DFT results

## germanium oxide (space group Pccn)
PBE+D3(BJ) results
remark: doubtful: it includes the strain energy of another functional's geometry
formation energy: -1.52 eV/atom
measured: GeO2 (hexagonal, P3121): formation enthalpy = -132.6 kcal/mol, or -1.917 eV/atom

## Sn3C2Ge (space group P63mc)
r2SCAN+D3(BJ) results
density of states within about 0.4 eV of the Fermi level: 0.191 states/eV per atom